{"compound": "c-[CCCH2CH2CH(O)CH]* → CCH2CH2CH(O)CHC* on Ru(0001)", "method": "r2SCAN+rVV10//rev-vdW-DF2", "remark": "not checked against measurements", "reaction energy (each species adsorbed separately) [eV]": -1.04}